At the r2SCAN level, a neutral Mg vacancy in Mg2Pt9Ga (P4/mmm) (24-atom cell) shows an electronic density of states near the Fermi level (within about 0.4 eV) of 0.741 states/eV per atom.
At the r2SCAN+SOC level, Ca3W2N6 (I4/mmm, No. 139) shows an electronic density of states near the Fermi level (within about 0.4 eV) of 0.079 states/eV per atom.
At the PBEsol level, a neutral Mo vacancy defect (site 4 of 6) in ZrTaMo14 (Cmmm, No. 65) (supercell of 32 atoms) shows an electronic density of states near the Fermi level (within about 0.4 eV) of 0.624 states/eV per atom.
At the LDA level, a Cl dopant on a F site (site 2 of 3) in Ba2F5 (Ibam, No. 72) (10% Cl doping) shows an electronic density of states near the Fermi level (within about 0.4 eV) of 0.387 states/eV per atom.
At the HSE06 level, a Hf dopant on a vanadium site in L12 VCo3 (25% Hf doping) shows an electronic density of states near the Fermi level (within about 0.4 eV) of 0.289 states/eV per atom.
According to r2SCAN, neutral interstitial B in Rh3PtTe8 (C2/m, No. 12) (supercell of 36 atoms) has an electronic density of states near the Fermi level (within about 0.4 eV) of 0.367 states/eV per atom.
At the mBEEF level, a Ba dopant on a Ta site in TaB2 (P-3m1, No. 164) (1/18 substitution) shows an electronic density of states near the Fermi level (within about 0.4 eV) of 0.295 states/eV per atom.
According to PBEsol, a neutral Ba vacancy defect in BaPdGa (P63/mmc, No. 194) (supercell of 24 atoms) has an electronic density of states near the Fermi level (within about 0.4 eV) of 0.702 states/eV per atom.
According to r2SCAN, a P dopant on a N site in SrLaRh2N2 (P-4m2, No. 115) (1/8 substitution) has an electronic density of states near the Fermi level (within about 0.4 eV) of 0.385 states/eV per atom.
According to r2SCAN, neutral antisite Ge on the Ti sublattice (next to 3 Ge, 3 Si and 2 Ti) in Ti10Ge3Si3 (Amm2, No. 38) (supercell of 32 atoms) has an electronic density of states near the Fermi level (within about 0.4 eV) of 0.672 states/eV per atom.
According to r2SCAN+SOC, La2Pd4Ga3Al (P-4m2) has an electronic density of states near the Fermi level (within about 0.4 eV) of 0.647 states/eV per atom.
According to r2SCAN+SOC, Y3Zn2Ga4 (C2/m, No. 12) has an electronic density of states near the Fermi level (within about 0.4 eV) of 0.449 states/eV per atom.
At the PBEsol level, a Mo dopant on a Nb site (site 1 of 4) in Ta2Nb4As3P3 (Cm, No. 8) (1/12 substitution) shows an electronic density of states near the Fermi level (within about 0.4 eV) of 0.263 states/eV per atom.
At the LDA level, a N dopant on a S site in B1 PuS (1/16 substitution) shows an electronic density of states near the Fermi level (within about 0.4 eV) of 2.703 states/eV per atom, a spin polarisation near the Fermi level of 85.50 %, a cell spin magnetic moment of 86.3 μ_B and a maximum local spin moment of 4.742 μ_B.
At the optB88-vdW level, neutral antisite La on the Ta sublattice in LaTa2Ir2 (I4/mmm, No. 139) (supercell of 25 atoms) shows an electronic density of states near the Fermi level (within about 0.4 eV) of 0.588 states/eV per atom.
According to r2SCAN+D3(BJ)-ATM, a neutral Se vacancy defect (next to 1 Mo and 2 Ti) in a sheet of Ti2ZrMoSe8 (supercell of 24 atoms) has an electronic density of states near the Fermi level (within about 0.4 eV) of 0.289 states/eV per atom, a spin polarisation near the Fermi level of 27.11 %, a cell spin magnetic moment of 5.988 μ_B and a maximum local spin moment of 1.952 μ_B.